Calculated properties

- amorphous ternary oxide containing indium and zinc in a mole ratio of 1 to 2, O atom (bonded to 1 In and 4 Zn at 1.97 to 2.43 Å), defect-free, quenched sample 7: HSE06 on r2SCAN geometries (remark: such values missed their lab check; a learned potential made the glass) ¹⁷O C_Q 2.65 MHz
- amorphous Ga-Zn oxide (Ga:Zn = 2:1), O atom (bonded to 2 Ga and 1 Zn at 1.80 to 1.99 Å), defect-free, quenched sample 5: HSE06 on r2SCAN geometries (remark: such values missed their lab check; a learned potential made the glass) ¹⁷O C_Q 5.48 MHz
- amorphous In-Ga-Zn-O (In:Ga:Zn = 2:1:2), O atom (bonded to 1 In, 1 Ga and 1 Zn; 2.67 Å from the defect) at interstitial H (charge -1; as H on metal; nearest metals In at 1.8 Å, In at 2.2 Å, Ga at 2.7 Å, Zn at 2.8 Å and Ga at 2.9 Å): HSE06 on r2SCAN geometries (remark: such values missed their lab check; a learned potential made the glass; usually not the lowest form at this charge) ¹⁷O C_Q 4.30 MHz
- amorphous In-Ga-Zn-O (In:Ga:Zn = 5:1:6), O atom (bonded to 2 In and 2 Zn; 3.17 Å from the defect) at an O vacancy holding one H (charge -1; as H on metal; the missing O was bonded to 2 In and 2 Zn; nearest metals Zn at 2.0 Å, In at 2.0 Å, Zn at 2.2 Å, In at 2.4 Å and Zn at 3.1 Å): HSE06 on r2SCAN geometries (remark: such values missed their lab check; a learned potential made the glass; it may ionize in a larger cell; metals trap two of the electrons, and in HSE06 such forms are almost never as stable as charge +1) ¹⁷O C_Q -2.33 MHz